First-principles data

SevenNet-l3i5 (machine-learned potential) gives Ag2Cl6CsY in R-3, No. 148 a shear modulus (Hill average) of 3.83 GPa, a Young's modulus (Hill average) of 10.46 GPa, an elastic constant C11 of 22.30 GPa, an elastic constant C12 of 13.49 GPa, an elastic constant C13 of 7.68 GPa and an elastic constant C33 of 17.45 GPa. PET-OMAD-S (machine-learned potential) gives AgAl2V in P4/mmm, No. 123 a shear modulus (Hill average) of 41.07 GPa, a Young's modulus (Hill average) of 111.2 GPa, an elastic constant C11 of 235.2 GPa, an elastic constant C12 of 57.04 GPa, an elastic constant C13 of 106.7 GPa and an elastic constant C33 of 144.8 GPa.